Relaxed structures from a DFT study of cleavage through a sheet of Ir on Co sites in the (111) plane of CoSi2 (Fm-3m); fluorite-type structure, 2.05 Ir per nm² or 1 per 4 primitive cells of the plane, neutral cell, cut between atomic planes 1.53 Å apart, with Si outermost on both sides

They can include metastable forms, forms that only their symmetry keeps from distorting, and reference structures, such as a clean host or a free molecule. Many lattices were held, and may come from another functional. Learned potentials proposed many of the starting structures, and made any amorphous part.

A slab (15 Co, 1 Ir and 32 Si atoms), relaxed in r2SCAN with the first 16 atoms held:
48
Lattice="7.5133 0 0 3.7567 6.5068 0 0 0 23.2" pbc="T T F"
Co 3.757 2.168 10.084
Co 7.514 2.168 10.084
Co 5.636 5.421 10.084
Co 9.392 5.421 10.084
Si 1.879 3.252 10.851
Si 5.636 3.252 10.851
Si 3.757 6.506 10.851
Si 7.514 6.506 10.851
Si 3.757 2.168 12.385
Si 7.514 2.168 12.385
Si 5.636 5.421 12.385
Si 9.392 5.421 12.385
Co 1.879 3.252 13.151
Co 5.636 3.252 13.151
Co 3.757 6.506 13.151
Co 7.514 6.506 13.151
Si 5.638 3.254 6.396
Si 9.39 3.254 6.396
Si 3.757 6.506 6.388
Si 7.514 6.503 6.396
Co 1.879 1.084 7.034
Co 5.635 1.084 7.034
Co 3.757 4.336 7.034
Co 7.514 4.337 7.039
Si 3.757 2.168 7.785
Si 7.514 2.168 7.785
Si 5.635 5.422 7.785
Si 9.392 5.422 7.785
Si 1.879 1.084 9.331
Si 5.635 1.084 9.331
Si 3.757 4.336 9.331
Si 7.514 4.337 9.334
Si 1.877 1.082 13.916
Si 5.638 1.082 13.916
Si 3.757 4.339 13.916
Si 7.514 4.337 13.902
Si 3.757 0.076 15.431
Si 1.946 3.214 15.431
Si 5.569 3.214 15.431
Si 3.757 6.506 15.44
Co 1.881 1.085 16.228
Co 5.633 1.085 16.228
Co 3.757 4.334 16.228
Ir 7.514 4.337 16.357
Si 3.757 2.168 16.893
Si 7.514 2.032 16.971
Si 5.517 5.49 16.971
Si 9.51 5.49 16.971

A periodic cell of the crystal with a sheet of the guest (Co15IrSi32), relaxed in r2SCAN with its height free:
{"group": "R-3m", "cell": {"a": 7.513, "c": 37.018}, "sites": [["Co", "3b", 0, 0, 0.5], ["Co", "6c", 0, 0, 0.25], ["Co", "9d", 0, 0.5, 0.5], ["Co", "9e", 0, 0.5, 0], ["Co", "18h", 0.0018, 0.5009, 0.2493], ["Ir", "3a", 0, 0, 0], ["Si", "6c", 0, 0, 0.0658], ["Si", "6c", 0, 0, 0.1875], ["Si", "6c", 0, 0, 0.3121], ["Si", "6c", 0, 0, 0.438], ["Si", "18h", 0, 0.5, 0.8129], ["Si", "18h", 0.001, 0.5005, 0.4378], ["Si", "18h", 0.0011, 0.5006, 0.9371], ["Si", "18h", 0.0158, 0.5079, 0.311]]}
